Calculated properties

Calculations on the (010) brookite titanium dioxide surface (13.9 Å thin film) with SevenNet-l3i5 (machine-learned potential) yield an E_surf of 0.80 J m-2. Experiment gives TiO2 (brookite, Pbca) a mean surface energy of 1 J/m² (calorimetry).
With DFT-PBEsol, we obtain for the (11-20) ordered Mg0.4Cd0.6Te surface in R3m, #160 (4.6 Å thin film) an E_surf of 0.27 J m-2.
Calculations on the (110) L10 NiFe surface (8.7 Å thin film) with DFT-PBEsol yield an E_surf of 2.74 J m-2.
With PET-OMAD-S (machine-learned potential), we obtain for the (100) Hf3 N4 Nb1 surface in C2/m, #12 (5.2 Å thin film) an E_surf of 2.67 J m-2.
Calculations on the (010) surface of TiNbGe4 in Amm2 (7.4 Å film) with DFT-r2SCAN (remark: doubtful: it includes the strain energy of another functional's geometry) yield an E_surf of 1.42 J m-2.
Calculations on the (100) ordered PdGe0.5Si0.5 surface in Pmn21, #31 (6.9 Å thin film) with PET-OMAD-S (machine-learned potential) yield an E_surf of 1.38 J m-2.
With DFT-PBEsol, we obtain for the (100) Mo2 W1 surface in Fmmm, #69 (6.3 Å thin film) an E_surf of 3.79 J m-2.
With EAM (force field), we obtain for the (001) surface of Pd in Fm-3m (9.9 Å film) an E_surf of 1.36 J m-2. When Pd (fcc, Fm-3m) is measured, the mean surface energy is 2.1 J/m².
Calculations on the (10-10) surface of cinnabar HgTe in P3121 (5.5 Å film) with DFT-PBE yield an E_surf of 0.25 J m-2.
With DFT-PBEsol, we obtain for the (10-10) surface of Rb2SnF6 in P-3m1 (16.1 Å film) (remark: doubtful: it includes the strain energy of another functional's geometry) an E_surf of 0.24 J m-2.
Calculations on the (001) surface of alpha-Bi2Pd in C2/m (5.6 Å film) with DFT-PBE yield an E_surf of 0.40 J m-2.
With PBEsol+D3(BJ), we obtain for the (100) Al1 Ca1 La1 O4 surface in I4mm, #107 (9.3 Å thin film) (remark: doubtful: it includes the strain energy of another functional's geometry) an E_surf of 1.84 J m-2.